Computed values

PBE0-D3(BJ)/SMD//B3LYP-D4 run on solution-phase oxidation by HO2⁻ of the Ge–Si linkage in GeH2(SiH3)–SiH3 (a cluster mimicking SiGe, with water as solvent), with 2 extra water molecules treated explicitly, 1 mol L⁻¹ etchant, oxidation via a multistep mechanism (remark: this method missed its lab check; ωB97M-V's barriers for Ge and SiGe are far above those from measured etch rates) finished: activation free energy at 25 °C (largest rise from the reactants or any earlier minimum) = 42.5 kJ mol⁻¹, log10 k (Eyring, per bond, k in s⁻¹, 25 °C, 1 M etchant) = 5.3
PBE0-D3(BJ)/SMD//B3LYP-D4 run on the aqueous cleavage of the Ge-Si bond of Ge(SiH3)(OH)2-SiH3 (a cluster model of SiGe) by HF2⁻, 3 further explicit waters, etchant at 1 mol/L, associative path (remark: this method missed its lab check; ωB97M-V's barriers for Ge and SiGe are far above those from measured etch rates) finished: activation free energy at 25 °C (largest rise from the reactants or any earlier minimum) = 130.4 kJ mol⁻¹, log10 k (Eyring, per bond, k in s⁻¹, 25 °C, 1 M etchant) = -10.1
r²SCAN-D4/SMD//B3LYP-D4 run on cleavage of the Sn–O bond in the tin-oxo resist model cluster Sn(CH3)(OH)2-OSn(OH)2CH3 by aqueous H2SO4, extra explicit H2O: 3, etchant: 1 mol/L, preassociated, pathway: metal binds incoming ligand first (remark: this method missed its lab check; the metal has fewer neighbors than in many solids, so may react far more easily than its film; the metal may hold too few waters; ωB97M-V's barriers on metals are below measured ones; forms with a further bridge, which can be much lower, were left out) finished: activation free energy at 25 °C (largest rise from the reactants or any earlier minimum) = 28.8 kJ mol⁻¹, log10 of the per-bond transition state theory rate in s⁻¹ at 25 °C with 1 M preformed etchant complex = 7.7
PBE0-D3(BJ)/SMD//B3LYP-D4 run on Si-Ge bond oxidation in an aqueous medium with Cl2 as the oxidizing agent (SiGe represented by a Si(GeH3)(OH)2-GeH3 cluster), one-step oxidation, [etchant] = 1 M, 3 extra explicit H2O (remark: this method missed its lab check; ωB97M-V's barriers for Ge and SiGe are far above those from measured etch rates) finished: activation free energy at 25 °C (largest rise from the reactants or any earlier minimum) = 54.2 kJ mol⁻¹, log10 k (Eyring, per bond, k in s⁻¹, 25 °C, 1 M etchant) = 3.3
LC-ωPBE-D3(BJ)/SMD//B3LYP-D4 run on the aqueous oxidation of the Ga-P bond of Ga(OH)2(H2O)-PH2 (a cluster model of GaP) by H2O2, 3 further explicit waters, etchant at 1 mol/L, multistep oxidation (remark: this method missed its lab check; the metal has fewer neighbors than in many solids, so may react far more easily than its film; the metal may hold too few waters; ωB97M-V's barriers on metals are below measured ones) finished: activation free energy at 25 °C (largest rise from the reactants or any earlier minimum) = 138.8 kJ mol⁻¹, log10 k (Eyring, per bond, k in s⁻¹, 25 °C, 1 M etchant) = -11.5
PBE0-D3(BJ)/SMD//B3LYP-D4 run on aqueous Si(CH2SiH3)(OH)2-NHSiH3 + OH⁻ reaction (Si–N cleavage, SiCN cluster model), microsolvated by 3 extra waters, 1 mol/L etchant, associative route (remark: this method missed its lab check; ωB97M-V's Si-N barriers are far below those from measured etch rates) finished: activation free energy at 25 °C (largest rise from the reactants or any earlier minimum) = 74.3 kJ mol⁻¹, log10 k (Eyring, per bond, k in s⁻¹, 25 °C, 1 M etchant) = -0.2
ωB97M-V/C-PCM//B3LYP-D4 run on wet-etch reaction in which aqueous F⁻ breaks the Si-Si bond of silicon modeled as a SiH2(OH)-SiH(SiH3)2 cluster, microsolvated by 3 extra waters, 1 mol/L etchant, associative route (remark: this method missed its lab check) finished: activation free energy at 25 °C (largest rise from the reactants or any earlier minimum) = 35.8 kJ mol⁻¹, log10 k (Eyring, per bond, k in s⁻¹, 25 °C, 1 M etchant) = 6.5
ωB97M-V/C-PCM//B3LYP-D4 run on the aqueous cleavage of the Si-O bond of SiF2-O in the ring SiF2O(SiH2O) (a cluster model of strained SiO2) by OH⁻, 3 further explicit waters, etchant at 1 mol/L, associative path (remark: this method missed its lab check; rough, as its top isn't a saddle) finished: activation free energy at 25 °C (largest rise from the reactants or any earlier minimum) = 41.0 kJ mol⁻¹, log10 k (Eyring, per bond, k in s⁻¹, 25 °C, 1 M etchant) = 5.6
ωB97M-V/C-PCM//B3LYP-D4 run on the aqueous cleavage of the Si-O bond of SiF2-O in the ring SiF2O(SiH2O) (a cluster model of strained SiO2) by water, 3 further explicit waters, in pure water, associative path (remark: this method missed its lab check; rough, as its top isn't a saddle) finished: activation free energy at 25 °C (largest rise from the reactants or any earlier minimum) = 30.0 kJ mol⁻¹, lg(k/s⁻¹) per bond from Eyring theory in pure H2O at 25 °C = 7.5
PBE0-D3(BJ)/SMD//B3LYP-D4 run on hydrolytic cleavage of the germanium–silicon bond of the SiGe model compound GeH(GeH3)2-SiH3 by H2O in an aqueous medium, direct pathway with no adduct intermediate, in pure water, 3 extra water molecules treated explicitly (remark: this method missed its lab check; ωB97M-V's barriers for Ge and SiGe are far above those from measured etch rates) finished: activation free energy at 25 °C (largest rise from the reactants or any earlier minimum) = 203.6 kJ mol⁻¹, lg(k/s⁻¹) per bond from Eyring theory in pure H2O at 25 °C = -22.9
r²SCAN-D4/SMD//B3LYP-D4 run on aqueous Si–Si bond cleavage in SiH(SiH3)2-SiH3 (a cluster model of silicon) by H2O with the assistance of H3PO4, microsolvated by 3 extra waters, 1 mol/L etchant, associative route (remark: this method missed its lab check) finished: activation free energy at 25 °C (largest rise from the reactants or any earlier minimum) = 158.9 kJ mol⁻¹, log10 k (Eyring, per bond, k in s⁻¹, 25 °C, 1 M etchant) = -15.0
ωB97M-V/SMD//B3LYP-D4 run on Si(OH)2F-OSi(OH)3 + OH⁻ + N(CH3)4⁺ reaction (aqueous, Si-O cleavage, SiO2 cluster model), explicit solvation by 3 extra waters, 1 molar etchant in preassociated form, associative channel (remark: this method missed its lab check) finished: activation free energy at 25 °C (largest rise from the reactants or any earlier minimum) = 43.1 kJ mol⁻¹, log10 of the per-bond transition state theory rate in s⁻¹ at 25 °C with 1 M preformed etchant complex = 5.2